Compound, Case, Theory, Remark, Result
"(Na, Ga) co-doped layered hexagonal ZnO with 16.7% Na and 16.7% Ga on the cation sites, layers held flat", "stress-free, Zn32Na8Ga8O48 SQS supercell, one configuration", DFT-PBEsol, not checked against measurements, a lattice parameter 3.479 angstrom; c-axis length 4.412 angstrom
"zinc-blende-type GaN alloyed with Ca and Ge at cation fractions of 12.5% and 12.5%, respectively", "stress-free, Ga36Ca6Ge6N48 SQS supercell, one configuration", DFT-PBEsol, not checked against measurements, a lattice parameter 4.578 angstrom